{"compound": "Ga6P3AsSb2", "space_group": "P3m1", "system": "neutral Ga vacancy (site 1 of 6), 36-atom cell, from the pure elements", "method": "PBEsol+D3(BJ)", "remark": "doubtful: it includes the strain energy of another functional's geometry", "E_form [eV]": 2.24}
{"compound": "Li2FeAlO4", "space_group": "Pmn21", "system": "neutral O vacancy defect (VO) (site 1 of 3), 32-atom cell, from the pure elements", "method": "r²SCAN", "remark": "doubtful: it includes the strain energy of another functional's geometry", "E_form [eV]": 5.05}
{"compound": "GeSi3", "space_group": "Pmm2", "system": "neutral Ge-on-Si antisite (next to 1 Ge and 3 Si), 32-atom cell, Ge-rich", "method": "SCAN+rVV10", "remark": "doubtful: it includes the strain energy of another functional's geometry", "E_form [eV]": 0.03}
{"compound": "TiSnSSe3", "space_group": "P3m1", "system": "neutral Sn vacancy (next to 6 Se), 36-atom cell, from the pure elements", "method": "MACE-MPA-0+D3(BJ) (machine-learned potential)", "E_form [eV]": 3.73}
{"compound": "MnFe14Zn", "space_group": "Cmmm", "system": "neutral Fe vacancy defect (VFe) (site 4 of 6), 32-atom cell, from the pure elements", "method": "MACE-MPA-0 (machine-learned potential)", "E_form [eV]": 2.08}
{"compound": "NbRh2Cu", "space_group": "P4/mmm", "system": "neutral Cu vacancy defect (VCu), 32-atom cell, from the pure elements", "method": "HSE", "remark": "doubtful: it includes the strain energy of another functional's geometry", "E_form [eV]": 1.81}
{"compound": "ScPtGa", "space_group": "P-6m2", "system": "neutral B interstitial defect (B(i)), 36-atom cell, from the pure elements", "method": "r²SCAN", "remark": "doubtful: the cells may differ in a second way, such as a distortion that only some of them made, so their differences needn't come from the stated change", "E_form [eV]": -0.13}
{"compound": "Ca5Mg", "space_group": "P-62m", "system": "neutral Ca-on-Mg antisite, 36-atom cell, Ca-rich", "method": "r²SCAN", "E_form [eV]": 0.19}